Q: What does DFT (r2SCAN) give for Cl in the symmetric tilt Σ3(112)/[1-10] GB of fcc Ir (most compressed Ir substitutional site, solute coverage 1/0.72 nm⁻²) (remark: this method missed its lab check)?
A: The segregation energy ΔE_seg from a bulk Ir substitutional site (negative if bound) is -0.25 eV.